Simulation summary

TbTiSi (space group P4/nmm), (001) surface by r2SCAN meta-GGA -> work function φ 2.76 eV
α-diniobium carbide (space group Pnma, no. 62) by r2SCAN meta-GGA -> net magnetic moment μ 0.00 μ_B/atom
Ga2Ge2O7 (space group P-1, no. 2) by HSE06 hybrid DFT -> theoretical smallest direct band-gap energy E_g,dir 4.27 eV, theoretical band gap including spin-orbit coupling 4.21 eV
Al5Si4C4N5 (space group Cmc21, no. 36) by r2SCAN+rVV10 -> crystal density 3.26 g cm⁻³, E_compound − E_competing phases 18 meV atom⁻¹, atomisation energy per atom 6.21 eV/atom
Y3N2F3 (space group R-3m, no. 166) by r2SCAN meta-GGA -> V/N 14.2 Å³ per atom
AuSb3I12Br8Cl24 (space group P-1, no. 2) by rev-vdW-DF2 -> V/N 32.5 Å³ per atom
Ti2Fe2Os2AlSb (space group P-4m2) by r2SCAN meta-GGA -> net magnetic moment μ 0.00 μ_B/atom
Zr9Al8C6 (space group P-3, no. 147) by r2SCAN meta-GGA -> net magnetic moment μ 0.00 μ_B/atom
Sc4Zr5C8 (space group P-1) by r2SCAN meta-GGA -> ΔH_f -0.80 eV/atom
CsRe2O6 (space group Cmmm, no. 65), (150) surface by r2SCAN meta-GGA -> work function φ 4.85 eV
AlRhF6 (space group Fm-3m, no. 225) by r2SCAN meta-GGA -> shear elastic modulus 57 GPa, E-modulus 149 GPa
Pd3Se2 (space group R32, no. 155) by HSE06 hybrid DFT -> theoretical VBM–CBM gap 0.00 eV
Lu3ZrC3 (space group I4132) by r2SCAN meta-GGA -> incompressibility 115 GPa
Np4Zr5C5N4 (space group I4/mmm, no. 139), (001) surface by r2SCAN meta-GGA -> γ_surf 1.45 J/m²
Mg2HfO4 (space group I4/mmm, no. 139) by HSE06 hybrid DFT -> ΔH_f -3.02 eV/atom
Cs2AgNdCl6 (space group Fm-3m, no. 225) by r2SCAN+rVV10 -> incompressibility 30 GPa
Ru4Si3 (space group Pnma, no. 62) by r2SCAN meta-GGA -> square root of the Fermi-surface average of v_F² 3.06 10⁵ m/s, a-axis plasma energy ħω_p 2.41 eV, Drude plasma frequency for E ∥ b 3.62 eV, ω_p,c 1.74 eV
Rb2V3O8 (space group P4bm, no. 100) by r2SCAN+U -> theoretical smallest direct band-gap energy E_g,dir 1.71 eV
Ba3Ag(PF6)8 (space group Amm2, no. 38) by HSE06+D3 (remark: the magnetic order is undecided) -> net magnetic moment μ 0.02 μ_B/atom
sodium aluminate (space group P41212, no. 92), (201) surface by r2SCAN meta-GGA (remark: may be polar) -> γ_surf 1.58 J/m²
Zr3Os3GeP2 (space group P-62m, no. 189), (11-20) surface by r2SCAN meta-GGA -> γ_surf 2.17 J/m²
BiNb3O10 (space group P-1, no. 2) by r2SCAN meta-GGA -> crystal density 6.18 g cm⁻³, E_compound − E_competing phases 85 meV atom⁻¹, atomisation energy per atom 5.92 eV/atom
Ba2BiAlO6 (space group Fm-3m, no. 225) by r2SCAN+rVV10 -> net magnetic moment μ 0.00 μ_B/atom
Cu4Mg8Al3GeSe16 (space group P-42m, no. 111) by r2SCANh -> theoretical VBM–CBM gap 0.80 eV
Sr3Ca(O2)4 (space group I4/mcm, no. 140) by r2SCAN meta-GGA -> crystal density 4.36 g cm⁻³, E_compound − E_competing phases 11 meV atom⁻¹, atomisation energy per atom 4.59 eV/atom
Zn7Be24GeTe32 (space group P-42m, no. 111) by r2SCANh -> V/N 24.2 Å³ per atom
ZrTaOs2 (space group Fm-3m) by r2SCAN+rVV10 -> net magnetic moment μ 0.00 μ_B/atom
Pb2HgCrO6 (space group P-1) by HSE06 hybrid DFT -> theoretical smallest direct band-gap energy E_g,dir 2.78 eV, theoretical band gap including spin-orbit coupling 2.77 eV
Cs18Br19 (space group P-1, no. 2) by HSE06 hybrid DFT -> theoretical VBM–CBM gap 2.75 eV
LiLuO2 (space group I41/amd, no. 141) by r2SCAN meta-GGA -> ΔH_f -3.16 eV/atom
C49 titanium disilicide (space group Cmcm, no. 63), (130) surface by r2SCAN meta-GGA -> work function φ 4.35 eV; vs experiment: TiSi2 (Fddd): work function 3.95 eV
HfTi5N5 (space group C2/m, no. 12), (20-1) surface by r2SCAN meta-GGA -> γ_surf 1.71 J/m²